{"compound": "La6InSn", "space_group": "P4/mmm, #123", "method": "DFT-r2SCAN", "states at the Fermi level per eV per atom of its element (La 5d)": 1.19, "states at the Fermi level per eV per atom of its element (La 4f)": 0.12, "states at the Fermi level per eV per atom of its element (In 5s)": 0.010, "states at the Fermi level per eV per atom of its element (In 5p)": 0.27, "states at the Fermi level per eV per atom of its element (Sn 5s)": 0.009, "states at the Fermi level per eV per atom of its element (Sn 5p)": 0.16}
{"compound": "LaAgAu", "space_group": "P-6m2, #187", "method": "DFT-r2SCAN", "states at the Fermi level per eV per atom of its element (La 5d)": 1.26, "states at the Fermi level per eV per atom of its element (La 4f)": 0.16, "states at the Fermi level per eV per atom of its element (Ag 4d)": 0.037, "states at the Fermi level per eV per atom of its element (Au 5d)": 0.058}
{"compound": "Y4Sb2PTe", "space_group": "P2/m, #10", "method": "r²SCAN+rVV10", "states at the Fermi level per eV per atom of its element (Y 4d)": 0.37, "states at the Fermi level per eV per atom of its element (Sb 5s)": 0.002, "states at the Fermi level per eV per atom of its element (Sb 5p)": 0.081, "states at the Fermi level per eV per atom of its element (P 3p)": 0.055, "states at the Fermi level per eV per atom of its element (Te 5s)": 0.003, "states at the Fermi level per eV per atom of its element (Te 5p)": 0.055}
{"compound": "IrZn3", "space_group": "P6_3/mmc, #194", "method": "DFT-r2SCAN", "states at the Fermi level per eV per atom of its element (Ir 5d)": 0.53, "states at the Fermi level per eV per atom of its element (Zn 3d)": 0.012}
{"compound": "NiIrCuGa", "space_group": "F-43m", "method": "DFT-r2SCAN", "states at the Fermi level per eV per atom of its element (Ni 3d)": 0.66, "states at the Fermi level per eV per atom of its element (Ir 5d)": 0.61, "states at the Fermi level per eV per atom of its element (Cu 3d)": 0.17, "states at the Fermi level per eV per atom of its element (Ga 4s)": 0.019, "states at the Fermi level per eV per atom of its element (Ga 4p)": 0.10}
{"compound": "SrRhPdSnSb", "space_group": "P4/nmm, #129", "method": "DFT-r2SCAN", "states at the Fermi level per eV per atom of its element (Sb 5p)": 0.39}
{"compound": "Y2FeGe4", "space_group": "Amm2, #38", "method": "DFT-r2SCAN", "states at the Fermi level per eV per atom of its element (Y 4d)": 0.40, "states at the Fermi level per eV per atom of its element (Fe 3d)": 0.91, "states at the Fermi level per eV per atom of its element (Ge 4s)": 0.028, "states at the Fermi level per eV per atom of its element (Ge 4p)": 0.20}
{"compound": "La5Zn5Ga2", "space_group": "C2/m, #12", "method": "DFT-r2SCAN", "states at the Fermi level per eV per atom of its element (La 5d)": 1.35, "states at the Fermi level per eV per atom of its element (La 4f)": 0.11, "states at the Fermi level per eV per atom of its element (Zn 3d)": 0.012, "states at the Fermi level per eV per atom of its element (Ga 4s)": 0.020, "states at the Fermi level per eV per atom of its element (Ga 4p)": 0.40}
{"compound": "Hf2GaN", "space_group": "R3m", "method": "DFT-r2SCAN", "states at the Fermi level per eV per atom of its element (Hf 5d)": 0.47, "states at the Fermi level per eV per atom of its element (Ga 4s)": 0.014, "states at the Fermi level per eV per atom of its element (Ga 4p)": 0.17, "states at the Fermi level per eV per atom of its element (N 2p)": 0.047}
{"compound": "VMn6Ga3", "space_group": "P2_1/m, #11", "method": "DFT-r2SCAN", "states at the Fermi level per eV per atom of its element (V 3d)": 0.28, "states at the Fermi level per eV per atom of its element (Mn 3d)": 0.59, "states at the Fermi level per eV per atom of its element (Ga 4s)": 0.045, "states at the Fermi level per eV per atom of its element (Ga 4p)": 0.23}
{"compound": "Sc4GaSnN2", "space_group": "P-6m2", "method": "DFT-r2SCAN", "states at the Fermi level per eV per atom of its element (Sc 3d)": 0.68, "states at the Fermi level per eV per atom of its element (Ga 4s)": 0.030, "states at the Fermi level per eV per atom of its element (Ga 4p)": 0.34, "states at the Fermi level per eV per atom of its element (Sn 5s)": 0.018, "states at the Fermi level per eV per atom of its element (Sn 5p)": 0.16, "states at the Fermi level per eV per atom of its element (N 2p)": 0.028}
{"compound": "Er2NiAs2", "space_group": "P6_3/mmc, #194", "method": "DFT-r2SCAN", "states at the Fermi level per eV per atom of its element (Er 5d)": 0.31, "states at the Fermi level per eV per atom of its element (Ni 3d)": 0.23, "states at the Fermi level per eV per atom of its element (As 4s)": 0.001, "states at the Fermi level per eV per atom of its element (As 4p)": 0.068}
{"compound": "Sc2MnFeSi2C", "space_group": "Cm, #8", "method": "DFT-r2SCAN", "states at the Fermi level per eV per atom of its element (Sc 3d)": 0.45, "states at the Fermi level per eV per atom of its element (Mn 3d)": 0.65, "states at the Fermi level per eV per atom of its element (Fe 3d)": 0.51, "states at the Fermi level per eV per atom of its element (Si 3p)": 0.17, "states at the Fermi level per eV per atom of its element (C 2p)": 0.12}
{"compound": "EuPd2In7", "space_group": "I4/mmm, #139", "method": "DFT-r2SCAN", "states at the Fermi level per eV per atom of its element (Eu 5d)": 0.50, "states at the Fermi level per eV per atom of its element (Eu 4f)": 0.47, "states at the Fermi level per eV per atom of its element (Pd 4d)": 0.12, "states at the Fermi level per eV per atom of its element (In 5s)": 0.040, "states at the Fermi level per eV per atom of its element (In 5p)": 0.27}
{"compound": "Sc3Al", "space_group": "Immm, #71", "method": "DFT-r2SCAN", "states at the Fermi level per eV per atom of its element (Sc 3d)": 0.91, "states at the Fermi level per eV per atom of its element (Al 3p)": 0.29}
{"compound": "Sr2MgAg7", "space_group": "P-4m2, #115", "method": "DFT-r2SCAN", "states at the Fermi level per eV per atom of its element (Sr 4d)": 0.68, "states at the Fermi level per eV per atom of its element (Ag 4d)": 0.044}